Calculated properties

[HSE06 hybrid DFT] monoclinic ZrO₂, Si_Zr–Ge_Zr center, charge -1, spin 1/2, about C1 symmetry, nucleus: Zr with 7 O at 2.05 to 2.27 Å, 3.64 Å from the atom with the most spin (remark: this charge is never the stable one): ⁹¹Zr nuclear quadrupole coupling constant (NQCC) = -20.3 MHz, quadrupolar asymmetry parameter η_Q = 0.56, N↑ − N↓ in the atom's Voronoi cell = 0.009 electrons, PAW-sphere s spin population of the atom = 0.002 electrons, p-orbital spin population in the atom's PAW sphere = 0.001 electrons, d-projected spin magnetization within the atom's PAW sphere = 0.007 electrons
[r2SCAN meta-GGA] Ta at the Σ13 (510)[001] symmetric tilt grain boundary in fcc Cu, substituting for Cu 1.9 Å from the boundary plane, one solute atom per 0.98 nm² (remark: this method missed its lab check): segregation energy relative to a substitutional site in bulk Cu (negative = favorable segregation) = -0.31 eV
[r²SCAN+rVV10] an O vacancy near the interface of amorphous HfO2 on monolayer WS2, 3.2 Å into the amorphous HfO2 from interface 1, total charge 0, reaction: among the atoms of the O vacancy + H2, a step that breaks Hf-H and forms Hf-H (remark: one path at one site in one model; not checked against measurements): energy of the final state with respect to the neutral site plus free H₂ = -1.80 eV
[r²SCAN molecular dynamics] α-cristobalite SiO₂(101) at 4.9 single silanols nm⁻² after addition of HCl (2.5 nm⁻²), one impact of a neutral 25 eV Ar atom, incident along the normal, on a line that passes 1.64 Å from O 0.3 Å below the top and 1.97 Å from H at the top, slab at 0 K, depths below the host's highest atom, negative above it (remark: one trajectory, not a mean): projectile nearest-neighbour distance after 427.7 fs = 3.21 Å
[PBEsol on r²SCAN geometries] N1 Nb2 (P3̄1m), point defect In_Nb (remark: not checked against measurements): heat of solution of indium (references: bulk In and bulk Nb) = 2.99 eV
[transition-state theory on r²SCAN+rVV10] amorphous-phase Na₂Si₂O₅, reaction Na-O + NH3 → Na-NH2 + H-O of one molecule with one Na-O bond, for cleavage of one typical Na–O bond of length 2.24 Å, Na center bound to 5 O, departing O bound to 1 Si and 3 Na, angles at O of 86°, 116° and 120° to the bond (remark: not checked against measurements; a learned potential made the glass; other bonds change too; the search is unsure in glasses with a metal; the attacked bond doesn't fully break; includes a lasting rearrangement of the glass; a higher saddle may lie on the way; no tunnelling or back reaction): log10 of the reaction rate per bond in s⁻¹ at 400 °C, in equilibrium with the gas at 1 bar = -7.6, log10 of the reaction rate per bond in s⁻¹ at 900 °C, in equilibrium with the gas at 1 bar = -2.0
[rev-vdW-DF2] CH₃O on (CH₃)₃CN/Mo(110) at a precoverage of 2.9 (CH₃)₃CN/nm², in-plane cell area 1.75 nm² (remark: this method missed its lab check on clean surfaces): formation energy relative to CH₄(g), H₂O(g) and H₂(g) = -0.21 eV
[r2SCAN meta-GGA] near-interface Ga dangling bond (N3 backbonds) + NH₂, SiO₂ on polar GaN, 0.6 Å inside GaN from interface 1, SiO₂/GaN on the (0001) Ga face (remark: one site in one model; one charge is only metastable; a lower structure may be missing; the passivant also bonds to other atoms; its depth differs with its charge; the same calculation in HSE06 missed its lab check): thermodynamic charge transition level ε(+1/0) referenced to the GaN valence band maximum = -0.24 eV